Compound  Space group  Case  Functional  Remark  Result
ordered ZnSe0.5Te0.5  P3m1  -  DFT (PBE)  without LO-TO splitting  highest Γ-point phonon frequency 199 cm⁻¹
BiNbTe2  P-3m1  -  optB86b-vdW  -  density of states within about 0.2 eV of the Fermi energy 0.947 states/eV per atom; mean Fermi velocity ⟨vF⟩ 3.312 10⁵ m/s
Pb2F2ClBr  P4mm  -1.5% uniaxial strain along [100]  DFT (PBE)  -  CBM effective mass 0.46 m_0
Al2S3 (aluminum sulfide)  R-3c  (0001)-plane biaxial strain: +1%  SevenNet-l3i5 (machine-learned potential)  -  lowest optical phonon frequency at Γ (imaginary shown as negative) 161.6 cm⁻¹